Task: estimate the r2SCAN ΔSCF on r2SCAN+rVV10 geometries result for a surface Cu atom (bonded to 9 Cu, and to S of the adsorbate; 0.1 Å above the adsorbate-free surface's top heavy atom; one of 3 alike) beside intact adsorbed SH on clean Cu(111) (adsorbed at an areal density of 1.14/nm²).
Answer: Cu 2p3/2 XPS peak position on a Fermi-referenced binding-energy scale calibrated with one measured line 932.74 eV, E$_B$(Cu 2p3/2) − E$_B$(substrate Cu 2p3/2) -0.06 eV, initial-state component of the Cu 2p3/2 binding energy shift with respect to the substrate line -0.03 eV and final-state relaxation term in BE(Cu 2p3/2) − BE(substrate Cu 2p3/2) -0.03 eV